crystal; symmetry; case; method; remark; result; lab value
tetragonal Ni3Fe; #139; -; PBEsol; -; "DOS within ~0.2 eV of EF 0.980 states/eV per atom; average Fermi velocity 2.434 10⁵ m/s; spin polarization around the Fermi energy -68.27 %; maximum local spin moment 2.782 μ_B"; Ni3Fe (Pm-3m): ordered moment = 3 μB (for Fe, ordered alloy, approximate value, neutron scattering)
rhombohedral LiAgTa2O6; #146; Cd atom occupying an Ag lattice site (Cd_Ag), 1-in-4 replacement; PBE; doubtful: it includes the strain energy of another functional's geometry; substitution energy -0.3 eV; -
orthorhombic Sr2AuC; #63; -; PBE; -; DOS within ~0.2 eV of EF 0.695 states/eV per atom; -
monoclinic Zn3S2Se; #8; neutral antisite S on the Se sublattice (S_Se), 24-atom supercell under +1.2% (11-20) biaxial strain ({110} of the parent cubic lattice), pure-element chemical potentials; LDA; doubtful: it includes the strain energy of another functional's geometry; formation energy -0.3 eV; -
rhombohedral LiMgH3 (11-20); #161; 5.0 Å thick; r²SCAN; doubtful: it includes the strain energy of another functional's geometry; γ_surf 0.7 J/m2; -
Mg6SSe2Te3; Cm; -; PBE; -; average distance between Mg and its 4 nearest neighbours 2.688 Å; -
orthorhombic TiCoCu2 (110); #47; 6.5 Å thick; revPBE; doubtful: it includes the strain energy of another functional's geometry; γ_surf 1.7 J/m2; -
monoclinic ordered Ga0.4Al0.6Sb; #8; -; PBE; -; "a-axis lattice constant 14.60 Å; unit-cell parameter b 4.408 Å; unit-cell parameter c 10.78 Å; mass density 4.565 g cm⁻³; mean nearest-neighbor separation 2.694 Å; angle between the a and c axes of the conventional cell 119.6 deg"; -